DFT results

r2SCAN + SOC gives cubic GaF3 (gallium(III) fluoride) [Pm-3m] a valence split off energy of 0.034 eV, a valence spin splitting of 0.00 meV, a valence spin splitting coefficient α of 0.00 eV Å, a conduction spin splitting of 0.00 meV and a conduction spin splitting coefficient α of 0.00 eV Å.
r2SCAN + SOC gives MgHgCd2Se4 [I-42m] a valence split off energy of 0.32 eV, a valence spin splitting of 1 meV, a valence spin splitting coefficient α of 0.08 eV Å and a conduction spin splitting of 0.00 meV.
r2SCAN + SOC gives orthorhombic InSiAs [Imm2] a valence split off energy of 0.25 eV, a valence spin splitting of 0.00 meV, a valence spin splitting coefficient α of 0.16 eV Å and a conduction spin splitting of 0.00 meV.
r2SCAN + SOC gives hexagonal La3BeInS7 [P63] a valence split off energy of 0.11 eV, a valence spin splitting of 5 meV, a valence spin splitting coefficient α of 0.12 eV Å and a conduction spin splitting of 0.00 meV.
r2SCAN + SOC gives Sr4Se3S [P2/c] a valence split off energy of 0.34 eV, a valence spin splitting of 0.00 meV, a valence spin splitting coefficient α of 0.00 eV Å, a conduction spin splitting of 0.00 meV and a conduction spin splitting coefficient α of 0.00 eV Å.
r2SCAN + SOC predicts that ScF3 [Pm-3m] has a valence split off energy of 0.032 eV, a valence spin splitting of 0.00 meV, a valence spin splitting coefficient α of 0.00 eV Å, a conduction split off energy of 0.022 eV and a conduction spin splitting of 0.00 meV.
r2SCAN + SOC gives monoclinic CuAl5Te8 [C2] a valence split off energy of 0.41 eV, a valence spin splitting of 0.00 meV, a valence spin splitting coefficient α of 0.10 eV Å, a conduction spin splitting of 0.00 meV and a conduction spin splitting coefficient α of 0.24 eV Å.
r2SCAN + SOC gives tetragonal Ca2OSe [P4/nmm] a valence split off energy of 0.32 eV, a valence spin splitting of 0.00 meV, a valence spin splitting coefficient α of 0.00 eV Å, a conduction spin splitting of 0.00 meV and a conduction spin splitting coefficient α of 0.00 eV Å.